Simulation summary

r²SCAN predicts that the (110) face of CsErFeSe$_3$ (Cmcm, #63) has a γ$_{surf}$ of 0.41 J/m².
r²SCAN predicts that the (110) face of Mg$_3$Zn$_{12}$SnS$_{16}$ (I$\bar{4}$3m, #217) has a γ$_{surf}$ of 0.36 J/m².
r2SCAN+rVV10 predicts that the (010) face of Sr$_3$Ga$_2$P$_4$ (C2/c, #15) has a γ$_{surf}$ of 0.72 J/m².
r²SCAN gives the (24$\bar{1}$) face of Sc$_4$N (C2/c, #15) a γ$_{surf}$ of 1.19 J/m².
r2SCAN+rVV10 gives the (110) surface of ThNbGe2 (Pnma) a γ$_{surf}$ of 1.56 J/m².
r²SCAN gives the (311) face of Ge$_3$P$_4$ (P$\bar{4}$3m, #215) (remark: may be polar) a γ$_{surf}$ of 0.73 J/m².
r²SCAN gives the (121) surface of LaY3Sc4O12 (Pm) a γ$_{surf}$ of 1.37 J/m².
r2SCAN+rVV10 predicts that Cs₂HgSnTe₄ (211) (I-42m, #121) has a γ$_{surf}$ of 0.32 J/m².
r²SCAN gives the (111) surface of HfZrN (Pmn21) a γ$_{surf}$ of 2.12 J/m².
r²SCAN predicts that the (121) face of NiGaAlO$_4$ (Imma, #74) has a γ$_{surf}$ of 1.81 J/m².
r²SCAN gives the (104) face of Ti$_2$GaGe$_3$ (Amm2, #38) a γ$_{surf}$ of 1.42 J/m².
r²SCAN gives the (001) face of calcium stannate (CaSnO$_3$) (Pnma, #62) a γ$_{surf}$ of 1.44 J/m².
r²SCAN predicts that the (0001) face of LiGdZn$_2$Ge$_2$ (P6$_3$/mmc, #194) has a γ$_{surf}$ of 0.64 J/m².
r²SCAN gives the (100) surface of SnNbO4 (C2/c) a γ$_{surf}$ of 0.60 J/m².
r2SCAN+rVV10 predicts that the (001) face of AgBiOS (P4/nmm, #129) has a γ$_{surf}$ of 0.83 J/m².
r²SCAN predicts that the (010) face of Ga$_7$MoSi$_8$O$_{28}$ (P1, #1) has a γ$_{surf}$ of 1.14 J/m².
r²SCAN gives the (331) face of Cu$_7$Au (Fm$\bar{3}$m, #225) a γ$_{surf}$ of 1.60 J/m².
r2SCAN+rVV10 predicts that the (101) face of HgInAlS$_4$ (I$\bar{4}$, #82) (remark: may be polar) has a γ$_{surf}$ of 0.56 J/m².
r2SCAN+D4 predicts that the (11-1) surface of AsTeSe4 (C2/m) has a γ$_{surf}$ of 0.23 J/m².
r²SCAN gives the (111) face of Rh$_2$TaGa (Fm$\bar{3}$m, #225) a γ$_{surf}$ of 1.62 J/m².
r2SCAN+rVV10 predicts that the (301) face of Cs$_2$Pb$_2$Te$_3$ (I2$_1$3, #199) has a γ$_{surf}$ of 0.24 J/m².
r2SCAN+rVV10 predicts that the (11$\bar{2}$2) face of LaPt$_4$Ga$_6$ (P$\bar{6}$m2, #187) has a γ$_{surf}$ of 1.45 J/m².
r2SCAN+rVV10 gives the (001) face of Ag$_2$CdSnTe$_4$ (I$\bar{4}$, #82) a γ$_{surf}$ of 0.45 J/m².
r²SCAN gives the (0001) face of La$_2$Ru (R$\bar{3}$m, #166) a γ$_{surf}$ of 0.32 J/m².
r²SCAN gives the (21-31) surface of LaRu3B2 (P6/mmm) a γ$_{surf}$ of 2.01 J/m².
r²SCAN gives the (111) surface of CuPS (Pnma) a γ$_{surf}$ of 0.58 J/m².
r²SCAN predicts that the (111) face of L12 TiPd$_3$ has a γ$_{surf}$ of 1.70 J/m².
r²SCAN predicts that the (111) face of HfCrSi (Pnma, #62) has a γ$_{surf}$ of 2.29 J/m².
r²SCAN gives the (12-32) surface of Mg3WO6 (R-3) a γ$_{surf}$ of 1.18 J/m².
r²SCAN gives the (11$\bar{2}$0) face of CoRh$_3$Al$_{10}$ (P6$_3$/mmc, #194) (no spin) a γ$_{surf}$ of 1.61 J/m².
GGA-PBEsol predicts that the (110) surface of MgNi3C (Pm-3m) (no spin) has a γ$_{surf}$ of 2.20 J/m².
r²SCAN predicts that the (01$\bar{1}$5) face of Y$_3$VCo$_8$ (R3m, #160) has a γ$_{surf}$ of 1.78 J/m².